[HSE06+D3] SrCa2H6 in P-3m1: ΔH_f = -0.6 eV per atom